compound & space group & method & shear elastic modulus [GPa] & elastic modulus [GPa] & observed \\
\hline
Cu₂MgMn₃O₈ & #212 & r2SCAN+rVV10 & 70 & 187 & - \\
TiC₆ & #191 & r2SCAN meta-GGA & 173 & 417 & - \\
Al4CON2 & Pmn21 & r2SCAN meta-GGA & 111 & 277 & - \\
NbFeGe & P-62m & r2SCAN meta-GGA & 86 & 221 & - \\
Cu2ScAlCr8S16 & P-4m2 & r2SCAN meta-GGA & 40 & 105 & - \\
Zr₄CoPd₄Pb₄ & #111 & r2SCAN meta-GGA & 44 & 119 & - \\
Zn₃Al₂SiO₈ & #12 & r2SCAN meta-GGA & 96 & 249 & - \\
LiFe₅O₈ (lithium ferrite) & #212 & r2SCAN+U & 75 & 196 & - \\
wurtzite gallium nitride & #186 & r2SCAN+rVV10 & 114 & 287 & shear modulus 118 GPa, Young's modulus 294 GPa \\
Pd7Ge & Fm-3m & r2SCAN meta-GGA & 40 & 112 & - \\
SrLaFeReO6 & P4/mmm & r2SCAN+U & 84 & 219 & - \\
MgBe₅N₄ & #160 & r2SCAN meta-GGA & 139 & 340 & - \\
Ti3SiO & Cmcm & r2SCAN meta-GGA & 101 & 256 & - \\
Ag₄CdFe₂SnO₈ & #12 & r2SCAN meta-GGA & 32 & 89 & - \\
PrNd₃ & #139 & r2SCAN meta-GGA & 16 & 42 & - \\
Pb₆CuTi₅O₁₇ & #99 & r2SCAN+rVV10 & 50 & 126 & - \\
FeIn2AlO6 & Pmmn & r2SCAN+U & 86 & 225 & - \\
FeB₂ (iron diboride) & #11 & r2SCAN meta-GGA & 174 & 429 & - \\
Mn₂GeC & #194 & r2SCAN meta-GGA & 96 & 242 & - \\
ZrTi2Fe2Rh3Sn3 & P3m1 & r2SCAN meta-GGA & 62 & 164 & - \\
CrF3 & R-3c & r2SCAN+U & 16 & 41 & - \\
SrRu₂O₆ & #62 & r2SCAN meta-GGA & 83 & 209 & - \\
SrFeC & #14 & r2SCAN meta-GGA & 31 & 80 & - \\
HoMn₁₂ & #119 & r2SCAN meta-GGA & 62 & 142 & - \\
Al3O4(OH) & Cc & r2SCAN meta-GGA & 101 & 248 & - \\
Ni₂Mo₃N₆ & #193 & r2SCAN meta-GGA & 130 & 329 & - \\
MgNbO₃ & #161 & r2SCAN meta-GGA & 85 & 222 & - \\
NiMnAl₂O₆ & #146 & r2SCAN+U & 136 & 342 & - \\
Ca₉Nb₇O₂₄ & #2 & r2SCAN meta-GGA & 80 & 207 & - \\
Mn2Co4Si & R-3m & r2SCAN meta-GGA & 71 & 185 & - \\
CuNiGeO₄ & #74 & r2SCAN+U & 75 & 198 & - \\
AgNiO₃ & #65 & r2SCAN meta-GGA & 50 & 138 & - \\